With vdW-DF2, we obtain for Rh2Pt4In7Sn (space group Pm, no. 6) (remark: doubtful: it includes the strain energy of another functional's geometry) a mixing energy relative to RhPt2Sn4 and RhPt2In4 in the R-3m structure of 5.863 meV per atom.